With r²SCAN+D3(BJ)-ATM, we obtain for a neutral Cu vacancy (4-fold site) in MgCu2O4 (Imma) (28-atom cell, from the pure elements) (remark: doubtful: it includes the strain energy of another functional's geometry) an energy of formation of 4.25 eV.

Calculations on As_i^{0} in Al3As6GaIn2 (P3m1, trigonal) (36-site supercell, all Δμ = 0 relative to the elemental phases) with DFT (PBEsol) yield an energy of formation of 2.62 eV.

Calculations on a neutral H interstitial in Ag2GaAlO4 (I-4) (32-atom cell, from the pure elements) with BEEF-vdW (remark: doubtful: it includes the strain energy of another functional's geometry) yield an energy of formation of 0.93 eV.

With DFT (r2SCAN), we obtain for a neutral S vacancy (site 3 of 5) in a sheet of Hf2TiS5Se (27-atom cell, from the pure elements) (remark: doubtful) an energy of formation of 3.07 eV.

With hybrid DFT (HSE06), we obtain for Pt_i^{0} in La3NiPt2Zn3 (P-62m, hexagonal) (27-site supercell, all Δμ = 0 relative to the elemental phases) (remark: doubtful: it includes the strain energy of another functional's geometry) an energy of formation of -0.60 eV.

Calculations on Co_Ir^{0} in CoIrW2 (P4/mmm, tetragonal) (32-site supercell, all Δμ = 0 relative to the elemental phases) with PET-OMat-S (machine-learned potential) yield an energy of formation of 0.80 eV.

Calculations on V_Ga^{0} (6-fold site) in Ga9SrZn3 (P-1, triclinic) (26-site supercell, all Δμ = 0 relative to the elemental phases) with DFT (r2SCAN) yield an energy of formation of 0.14 eV.

Calculations on V_Mg^{0} in a sheet of MgO4Sn3 (32-site supercell, all Δμ = 0 relative to the elemental phases) with hybrid DFT (HSE06) yield an energy of formation of 4.96 eV.

Calculations on Ir_Rh^{0} in FeIrPdRh (P4mm, tetragonal) (32-site supercell, all Δμ = 0 relative to the elemental phases) with MACE-MPA-0 (machine-learned potential) yield an energy of formation of 0.10 eV.

With SevenNet-l3i5 (machine-learned potential), we obtain for V_O^{0} (site 3 of 4) in La4O7Rh (C2/m, monoclinic) (36-site supercell, all Δμ = 0 relative to the elemental phases) an energy of formation of 3.54 eV.

With r²SCAN+rVV10, we obtain for Ni_Sc^{0} in BIr2NiSc (P4/mmm, tetragonal) (30-site supercell, all Δμ = 0 relative to the elemental phases) (remark: doubtful: it includes the strain energy of another functional's geometry) an energy of formation of 4.55 eV.

Calculations on a neutral Mo-on-W antisite (site 2 of 4) in W4MoS7Se3 (Cm) (30-atom cell, from the pure elements) with DFT (r2SCAN) (remark: doubtful: it includes the strain energy of another functional's geometry) yield an energy of formation of -0.34 eV.

With optPBE-vdW, we obtain for C_i^{0} in La3O2Sn (I4/mmm, tetragonal) (30-site supercell, all Δμ = 0 relative to the elemental phases) (remark: doubtful: it includes the strain energy of another functional's geometry) an energy of formation of 1.29 eV.

With DFT (r2SCAN), we obtain for V_O^{0} (next to 3 Mg and 1 Zn) in MgO2Zn (P-42_1m, tetragonal) (32-site supercell, all Δμ = 0 relative to the elemental phases) an energy of formation of 5.79 eV.

With rMS-RPBEl, we obtain for Vac_V^{0} (8-fold site) in Ge6Ta3V7 (P-62m, hexagonal) (32-site supercell, all Δμ = 0 relative to the elemental phases) (remark: doubtful: it includes the strain energy of another functional's geometry) an energy of formation of 1.97 eV.

Calculations on V_Al^{0} (site 1 of 3) in Al4Ca2CuPt3 (P-4m2, tetragonal) (30-site supercell, all Δμ = 0 relative to the elemental phases) with DFT (r2SCAN) yield an energy of formation of 2.26 eV.

With PET-OMat-S (machine-learned potential), we obtain for a neutral P vacancy (next to 1 Nb and 5 Ta) in Ta4NbWP6 (Imm2) (36-atom cell, from the pure elements) an energy of formation of 4.20 eV.

Calculations on V_Co^{0} in CCoLa (P4_2/mmc, tetragonal) (24-site supercell, all Δμ = 0 relative to the elemental phases) with DFT-LDA (remark: doubtful: it includes the strain energy of another functional's geometry) yield an energy of formation of 2.51 eV.

With r²SCAN+rVV10, we obtain for Te_i^{0} in PdTe4Zr (P-3m1, trigonal) (24-site supercell, all Δμ = 0 relative to the elemental phases) an energy of formation of 2.54 eV.

With PET-OMat-S (machine-learned potential), we obtain for V_Te^{0} in PtSe2Te2Zr (P-3m1, trigonal) (24-site supercell, all Δμ = 0 relative to the elemental phases) (remark: doubtful: it includes the strain energy of another functional's geometry) an energy of formation of 1.39 eV.

With MS-PBEl, we obtain for Ni_S^{0} (next to 1 Ni and 3 Rh) in NiRh5S8 (I-4m2, tetragonal) (28-site supercell, all Δμ = 0 relative to the elemental phases) (remark: doubtful: it includes the strain energy of another functional's geometry) an energy of formation of 2.82 eV.

With hybrid DFT (HSE06), we obtain for a neutral Ta vacancy in TaCuGe (Pnma) (24-atom cell, from the pure elements) (remark: doubtful: it includes the strain energy of another functional's geometry) an energy of formation of 1.86 eV.

With hybrid DFT (HSE06), we obtain for H_i^{0} in CdCsN3O6 (R3, rhombohedral) (33-site supercell, all Δμ = 0 relative to the elemental phases) an energy of formation of 0.66 eV.

Calculations on H_i^{0} in AlF6MnTl (P312, trigonal) (27-site supercell, all Δμ = 0 relative to the elemental phases) with r²SCAN+rVV10 yield an energy of formation of 1.60 eV.